Computed values

With DFT-r2SCAN, we obtain for SmPaO4 (I41/amd) a bulk modulus of 208 GPa.
Calculations on the (11-1) surface of Li2Nb4O11 (C2/c) with DFT-r2SCAN yield a surface energy of 0.86 J/m².